Tl2Ba2Pb2Mg3Ge4S16 [No. 122], temperature: 300; r²SCAN; c-axis lattice thermal conductivity at 300 K from the Boltzmann transport equation with r2SCAN 0.33 W m-1 K-1